First-principles data

Q: What does r²SCAN give for an ordered alloy with As on 1 of 16 Ge sites in germanium (Ge) (Fd-3m, #227) (neutral Ge<sub>15</sub>As supercell, space group F-43m, uniaxial tension along [111], all other stress components relaxed)?
A: The separation of the germanium–arsenic neighbours most extended by the load at 12.5% applied tensile strain is 2.857 Å, the separation of the germanium–arsenic neighbours most extended by the load at 15% applied tensile strain is 2.970 Å, the separation of the germanium–arsenic neighbours most extended by the load at 17.5% applied tensile strain is 3.109 Å, the separation of the germanium–arsenic neighbours most extended by the load at 20% applied tensile strain is 3.282 Å and the separation of the germanium–arsenic neighbours most extended by the load at 22.5% applied tensile strain is 3.793 Å.